1. YScAl2 (space group No. 123): HSE03 DOS near EF (about ±0.4 eV) 0.369 states/eV per atom
2. Zr3GaC2 (space group No. 194): r²SCAN lattice parameter a 3.346 angstrom, unit cell dimension c 19.48 angstrom
3. (0 0 1) CaZnP surface (space group No. 12), t_film = 18.8 Å: HSE06 theoretical energy gap 1.32 eV
4. Y2C electride (space group R-3m), (11-20) surface, 8.9 Å film: SG4 DOS near EF (about ±0.2 eV) 1.048 states/eV per atom
5. SrCaInN (space group Cmcm): r²SCAN+SOC cell volume per atom 24.4 Å³ per atom
6. HfPtZn (space group No. 189), vanadium-for-hafnium substitution, x_V = 11.1%: r²SCAN lattice parameter a 7.195 angstrom, unit cell dimension c 3.371 angstrom, ⟨dNN⟩ (dopant site, 11-fold coordination) 2.844 angstrom, volume change per atom -1.466 %
7. HfTiSe3Te (space group P21/m), Sb substituting for Ti, 1 in 4: HSE06+D3(BJ) (remark: doubtful: the average over energy may be far from the value at the Fermi level itself, and can even change the other way) DOS near EF (about ±0.4 eV) 0.145 states/eV per atom
8. (0 1 0) Al5As2Sb3 surface (space group No. 8), t_film = 4.2 Å: r²SCAN theoretical Eg^dir 2.043 eV